First-principles data

We ran DFT-r2SCAN on K3BAs2 (C2/c) and found that its average volume per atom is 31.1 Å³/atom.

When BaCu2Al (R-3m) is calculated with DFT-HSE06, the average volume per atom is 23.6 Å³/atom.

When Mg2Cd4Se5S (P1) (at the lattice parameters of Mg2Hg4Se5S) is calculated with vdW-DF, the average electron effective mass is 0.13 m_e.

When MnFe2Co3 (C2/m) is calculated with DFT-HSE06 (remark: doubtful: it includes the strain energy of another functional's geometry), the formation enthalpy is -0.09 eV atom⁻¹.

We ran DFT-HSE06 on hexagonal gallium phosphide (+1.12% shear deformation between [1-100] and [11-20]) and found that its average distance from each atom to its closest neighbor is 2.357 Å, its minimum first-shell distance around P is 2.357 Å and its maximum distance from P to its first-shell neighbors is 2.372 Å.

When Ba2Pt2Pd2P3 (I-4m2) is calculated with DFT-r2SCAN, the cell length a is 4.330 Å, the unit-cell edge length c is 19.52 Å, the crystal density is 8.806 g cm⁻³ and the average distance from each atom to its closest neighbor is 2.627 Å.

We ran DFT-PBEsol on Pb4GeSTe4 (I4mm) and found that its average volume per atom is 30.9 Å³/atom.

We ran DFT-r2SCAN on NaSrTiBiO6 (F-43m) (at the lattice parameters of NaSrZrBiO6) and found that its average distance from each atom to its closest neighbor is 2.200 Å and its average nearest-neighbor distance at the 6-coordinate Ti site is 2.003 Å.

When CoPt2Pd2 (I4/mmm) (under 15 GPa) is calculated with PBEsol+SOC, the DOS near E_F (about ±0.2 eV) is 1.245 states/eV per atom, the highest spin magnetic moment among all atomic sites is 1.800 μ_B and the largest magnitude of the atomic orbital moment μ_L is 0.048 μ_B.

We ran DFT-r2SCAN on B3 beryllium selenide and found that its calculated E_g (direct) is 5.019 eV. Experimentally, BeSe (F-43m) has a smallest direct gap of 5.5 eV (zincblende, direct gap at zone centre).

We ran PET-OMAD-S (machine-learned potential) on MgRh4Al3 (Cmmm) (remark: without LO-TO splitting) and found that its top zone-centre optical mode is 388 1/cm.

When Ca4As2BrI (R-3m) is calculated with DFT-r2SCAN, the incompressibility is 34 GPa.

We ran PET-OMat-S (machine-learned potential) on Ag2PbS3 (Cc) and found that its formation enthalpy is -0.10 eV atom⁻¹.

When Ge2In2S5 (P-3m1) is calculated with rev-vdW-DF2, the formation enthalpy is -0.52 eV atom⁻¹.

When ZrTaNbMoS8 (Pmm2) is calculated with HSE06+D3(BJ), the calculated E_gap is 0.00 eV.

When MgCuZn4O6 (P3) is calculated with DFT-HSE06, the net magnetic moment μ is 0.08 μB/atom.

We ran CHGNet 0.3.0 (machine-learned potential) on Zr4Ir2Co (R-3m) (under 8 GPa) and found that its average volume per atom is 18.6 Å³/atom.

When In2Sn5 (R-3m) is calculated with PET-OMat-S (machine-learned potential), the minimum optical phonon frequency ω_min at the Γ point (imaginary modes negative) is 32.36 1/cm.

When gamma-lead tetragermanate (under uniaxial strain of +3.6% in the [100] direction) is calculated with LAK (remark: doubtful), the average electron effective mass is 1.88 m_e.

We ran HSE12s on KAlSnPbO6 (R3) and found that its calculated E_g (direct) is 2.067 eV.

When CdHfF6 (P-3) is calculated with BEEF-vdW (remark: doubtful: it includes the strain energy of another functional's geometry), the ΔE relative to the R-3 configuration is 147.7 meV/atom.

We ran DFT-r2SCAN on In3Al2P2As3 (Imm2) and found that its average electron effective mass is 0.09 m_e.

When Pd2NiSi4 (C2/m) (under uniaxial strain of +1.6% in the [100] direction) is calculated with DFT-HSE06, the DOS near E_F (about ±0.2 eV) is 0.266 states/eV per atom, the E_strained − E_unstrained is 1.065 meV/atom and the uniaxial stress (tension positive) is 1.083 GPa.

We ran PET-OMat-S+D3(BJ) (machine-learned potential) on RbLiSe (P4/nmm) (under uniaxial strain of +1.2% in the [100] direction) (remark: without LO-TO splitting) and found that its top zone-centre optical mode is 356 1/cm.